Simulation summary

Within DFT (PBEsol), titanium vanadium oxide (TiVO₄) [Pmc2₁, #26] (-0.75% biaxial strain in the (001) plane) is found to have a density of electronic states g(E) within roughly 0.4 eV on either side of the Fermi level of 0.235 states/eV per atom, a spin polarisation near the Fermi level of 72.78 %, a maximum atom-resolved spin moment of 0.964 Bohr magnetons, an E(ε) − E(0) of 1.036 meV atom⁻¹ and an average in-plane stress (tensile positive) of -1.099 GPa.
hafnium iron germanide (HfFe₂Ge) [Fm3̄m, #225] was studied in M06-SX, where its effective mass of electrons equals 0.51 m0.
Within BEEF-vdW, Mo2Se3Te [P-1] (P-1 order with 41% unlike pairs) (remark: doubtful: it includes the strain energy of another functional's geometry) is found to have an energy per atom referenced to the Pm atomic arrangement of 5.313 meV atom⁻¹.
Within HSE06 hybrid DFT, NiAs-type TiTe (remark: doubtful: it includes the strain energy of another functional's geometry) is found to have an enthalpy of formation of -0.7 eV per atom.
Within HSE06 hybrid DFT, NbHfSrKO₆ [F4̄3m, #216] is found to have a calculated bandgap energy of 4.0 eV.
Within r2SCAN+rVV10, Sc2CdGeO5 [P3m1] is found to have an effective mass of electrons of 0.56 m0.
the Zr-Ti-V compound ZrTi₂V₆ [C2/m, #12] (at 10 GPa) was studied in DFT (PBEsol), where its mean atomic volume equals 14 A^3/atom.
Within TPSS, tantalum niobium oxide (Ta₃NbO₆) [P1̄, #2] is found to have a calculated bandgap energy of 0.5 eV.
erbium copper oxide (ErCuO₃) [R3̄c, #167] was studied in r2SCAN+SOC (remark: not the ground state; doubtful), where its net magnetization equals 0.6 μ_B/atom.
G-phase Al₁₂Mn was studied in MS-PBEl, where its density of electronic states g(E) within roughly 0.4 eV on either side of the Fermi level equals 0.269 states/eV per atom.
Within DFT (PBEsol), aluminum lead zirconium oxide (Al₂PbZrO₆) [R3, #146] (R3 order with 54% unlike pairs) is found to have a configurational energy relative to the ordered R3 structure containing 100% unlike pairs of 17.55 meV atom⁻¹.
vanadium nitride (V₈N) [P4₂/mnm, #136] was studied in DFT (PBEsol), where its c33 equals 354.4 GPa, its c44 equals 57.69 GPa, its Hill-averaged Poisson ratio equals 0.353, its longitudinal sound speed in the polycrystalline material equals 6.984 km/s, its shear sound speed (polycrystalline) equals 3.327 km/s and its Θ_D (elastic) equals 485.0 K.
Within r2SCAN meta-GGA, Fe4Ir [I4/m] (+2.4% biaxial strain in the (100) plane) is found to have a net magnetization of 2.4 μ_B/atom.
Within SevenNet-0 (machine-learned potential), the Mn-Co-Pt compound MnCo₄Pt [P2/m, #10] is found to have a mean atomic volume of 12 A^3/atom.
delafossite AlCuO₂ [R3̄m, #166] (+2% uniaxial strain along [0001]) was studied in LAK, where its E(ε) − E(0) equals 6.520 meV atom⁻¹ and its tension-positive uniaxial stress equals 10.78 GPa.
Co2PdGeSi2 [P4/mmm] was studied in RPA@PBEsol (remark: doubtful: it includes the strain energy of another functional's geometry), where its enthalpy of formation equals -0.1 eV per atom.
C2H12B2N2 [P21/c] was studied in DD-RSH-CAM, where its calculated bandgap energy equals 9.8 eV.
Within HSE06 hybrid DFT, SrCuIn3 [I4mm] is found to have a calculated bandgap energy of 0.0 eV.
Within MS2, calcium titanium bismuth oxide (Ca₂TiBiO₆) [R3, #146] (remark: doubtful: it includes the strain energy of another functional's geometry) is found to have an enthalpy of formation of -2.6 eV per atom.
the Fe-Co-Al compound FeCo₄Al₅ [P4/mmm, #123] was studied in DFT (PBEsol), where its lattice constant a equals 2.825 Å, its length of lattice vector c equals 14.14 Å, its density equals 6.275 g/cm3 and its mean NN distance equals 2.438 Å.
CdCu₂SiS₄ [Ama2, #40] was studied in SCAN+rVV10, where its density of electronic states g(E) within roughly 0.4 eV on either side of the Fermi level equals 0.209 states/eV per atom.
BePb₃SSe₃ [Cm, #8] was studied in r2SCAN meta-GGA, where its incompressibility equals 27 GPa.
Within r2SCAN+rVV10, Sn2SeTe [Pmn21] (+0.8% uniaxial strain along [100]) is found to have a harmonic mean of the directional hole effective masses of 0.191 m0, an E(ε) − E(0) of 0.258 meV atom⁻¹ and a tension-positive uniaxial stress of 0.340 GPa.
Within GW (G0W0@r2SCAN), Al₃Ga₂PAs₄ [Imm2, #44] (on the lattice of In2Al3PAs4) is found to have a calculated bandgap energy of 1.8 eV.
Y₄BSeS₂ [Cmmm, #65] was studied in PET-MAD-S 1.6 (machine-learned potential), where its mean atomic volume equals 22 A^3/atom.
Within DFT (PBEsol), potassium uranium oxide (K₂UO₄) [I4/mmm, #139] (remark: doubtful) is found to have a harmonic mean of the directional hole effective masses of 4.130 m0.
Within vdW-DF2, Cs2LiVI6 [P-3m1] is found to have a density of electronic states g(E) within roughly 0.2 eV on either side of the Fermi level of 0.719 states/eV per atom, a spin polarisation near the Fermi level of 99.30 % and a maximum atom-resolved spin moment of 2.186 Bohr magnetons.
the Pd-Al compound PdAl₂ [Fm3̄m, #225] (-1% biaxial strain in the (110) plane) was studied in HSE06 hybrid DFT, where its calculated bandgap energy equals 0.0 eV.
Within DFT (PBEsol), the Cr-Mo compound Cr₃Mo₅ [Im3̄m, #229] is found to have an incompressibility of 276 GPa.
zinc manganese oxide (Zn₆MnO₈) [Fm3̄m, #225] was studied in r2SCAN meta-GGA, where its harmonic mean of the directional hole effective masses equals 0.868 m0 and its maximum atom-resolved spin moment equals 2.888 Bohr magnetons.
Within HSE06+D3, C10H6Br2N2O4 [P-1] is found to have a calculated E_g (direct) of 2.316 eV.
Within DFT-LDA, C₆H₈B₂Se₄ [P1̄, #2] (remark: doubtful: it includes the strain energy of another functional's geometry) is found to have an enthalpy of formation of 0.0 eV per atom.